| Crystal | Space group | System | Theory | Remark | Result |
|---|---|---|---|---|---|
| Y2Au2Ga3 intermetallic | C2/m | - | DFT-r2SCAN | - | electric field gradient Vzz at Au -17.0 ×10²¹ V/m²; Au quadrupolar asymmetry parameter ηQ 0.96; magnitude of CQ(Au) 225 MHz; highest nuclear quadrupole resonance frequency of gold 129 MHz |
| Na3Hg2 intermetallic | P42/mnm | - | DFT-r2SCAN | - | electric field gradient Vzz at Hg -6.95 ×10²¹ V/m²; Hg quadrupolar asymmetry parameter ηQ 0.55; magnitude of CQ(Hg) 65.0 MHz; highest nuclear quadrupole resonance frequency of mercury 34.1 MHz |
| La4RhAu | P4/mcc | - | DFT-r2SCAN | - | N(EF) 0.91 per eV per atom; bare electronic specific heat coefficient γ 12.78 mJ/(mol K²) |
| lanthanum copper zinc oxide (La2CuZnO6) | R-3 | - | DFT-r2SCAN | - | elastic shear modulus 60.2 GPa; elastic modulus (E) 161 GPa; universal elastic anisotropy index 0.19 |
| monoclinic Cu2SiS3 | - | - | DFT-r2SCAN | signs depend on the cell's orientation | ionic Pockels tensor component r51^ion -0.47 pm/V |
| a-Al0.6Sc0.4O1.5 in contact with 4H-SiC | - | - | DFT-r2SCAN | a learned potential made the glass | gate insulator density ρ_ins 3.272 g/cm^3; optical dielectric constant of the insulator 3.285 |
| ordered Zr0.5Ti0.5O2 | I41/a | - | DFT-r2SCAN | - | polaron-renormalised hole mass 4.6 m₀ |
| Ge2As2Te5 | P-3m1 | holes | r²SCAN with spin–orbit coupling | The undoped crystal's own electrons and holes change the coefficient by 10 μV/K or more up to 10¹⁸ per cm³ at 300 K, up to 10¹⁹ at 600 K and up to 10²⁰ at 900 K, and the second set's often at heavier doping and lower temperature too. Those values, of which some even have their sign reversed, hang on the gap, and on giving electrons and holes the same relaxation time. r2SCAN usually makes a gap too narrow. HSE06 gives these bands a gap of 0.37 eV | Seebeck coefficient at 900 K and a carrier concentration of 1e+18 cm⁻³ -11 μV K⁻¹; Seebeck coefficient at 900 K and a carrier concentration of 1e+19 cm⁻³ 17 μV K⁻¹ |
| CrMnPd4Ga2 intermetallic | P4/mmm | - | r²SCAN with spin–orbit coupling | - | orbital moment per Cr atom (M ∥ c) -0.001 μ_B; orbital moment per Mn atom (M ∥ c) 0.015 μ_B; local orbital moment on Cr for spin quantisation along the a axis -0.004 μ_B; local orbital moment on Mn for spin quantisation along the a axis 0.013 μ_B |
| Ba4Os6O18Cl | I23 | - | DFT-r2SCAN | - | electric field gradient Vzz at Os 11.0 ×10²¹ V/m²; Os quadrupolar asymmetry parameter ηQ 0.10 |
| Ca8ZnAl2 intermetallic | C2/m | - | DFT-r2SCAN | - | Fermi-level DOS projected onto Ca 3d orbitals (per eV per Ca atom) 0.21; Fermi-level DOS projected onto Zn 3d orbitals (per eV per Zn atom) 0.002; Fermi-level DOS projected onto Al 3p orbitals (per eV per Al atom) 0.25 |
| V3RhAu intermetallic | I4mm | - | r²SCAN with spin–orbit coupling | - | MAE density 0.21 MJ/m³; magnetic anisotropy energy (MAE) 0.094 meV per magnetic atom |